Calculated properties

witherite (BaCO$_3$) in Pnma | an optimally tuned hybrid (PBE-based, with a spin-orbit correction) | theoretical direct–fundamental bandgap difference (optimally tuned hybrid functional) 0.00 eV
BaHf(BO$_3$)$_2$ in R$\bar{3}$c | an optimally tuned hybrid (PBE-based, with a spin-orbit correction) | theoretical direct–fundamental bandgap difference (optimally tuned hybrid functional) 0.00 eV
LiNbO3-type ZnSnO$_3$ | an optimally tuned hybrid (PBE-based, with a spin-orbit correction) | theoretical direct–fundamental bandgap difference (optimally tuned hybrid functional) 0.00 eV
Ba5Nb4O15 in P-3m1 | an optimally tuned hybrid (PBE-based, with a spin-orbit correction) | theoretical direct–fundamental bandgap difference (optimally tuned hybrid functional) 0.03 eV